Computed values

Task: estimate the GGA-PBEsol result for HfZr2SiC4 in P3m1 (+1.5% biaxial strain in the (11-20) plane).
Answer: E(ε) − E(0) 5.495 meV atom⁻¹ and average in-plane stress (tensile positive) 4.078 GPa

Q: What does r2SCAN+D3(BJ) give for Zr2PtS6 in P-3m1 (+2% uniaxial strain parallel to [1-100])?
A: The E(ε) − E(0) is 3.887 meV atom⁻¹ and the uniaxial stress (tension positive) is 2.934 GPa.